Computed values

* HfTiN (011̄1) in P3m1: PBEsol specific surface energy 1.87 J m⁻²
* ordered Ga₀.₂Al₀.₈Sb in I4̄: r2SCAN calculated density 4.45 g cm⁻³, E_compound − E_competing phases 2 meV atom⁻¹, cohesive energy (E_coh) 3.25 eV per atom
* TiNb2C2 in R-3m: r2SCAN calculated VBM–CBM gap 0.00 eV
* L21 ScNi₂Al: r2SCAN+rVV10 formation enthalpy -0.62 eV per atom